First-principles data

- decomposition of surface-bound MoF₃ to surface-bound MoF₂ and fluorine adatom on Mo(321): harmonic transition-state theory on r2SCAN+rVV10//rev-vdW-DF2 (remark: the same calculation in rev-vdW-DF2 missed its lab check on barriers) base-10 logarithm of the forward reaction rate constant in s⁻¹ at 200 °C 11.8, base-10 logarithm of the forward reaction rate constant in s⁻¹ at 300 °C 12.0, base-10 logarithm of the forward reaction rate constant in s⁻¹ at 400 °C 12.2, log10 of the reverse rate coefficient in s⁻¹ per surface site at 300 °C, for unit coverages of the reacting species 5.5